Computed values

We ran TASK on interstitial O near the interface of amorphous HfO2 on amorphous In3GaZn2O8 (5.8 Å into the amorphous In3GaZn2O8 from interface 2, bonded to 1 O at charge +2, bonded to 1 Ga + 2 In + 1 Zn at charge -2) (remark: one site in one model; a metastable level in HSE06; the glass itself may hold the carrier; the defect moves or rebonds away from this site; the same calculation in HSE06 missed its lab check) and found that its 0/-1 trap level above the valence band edge of amorphous In3GaZn2O8 is 0.87 eV.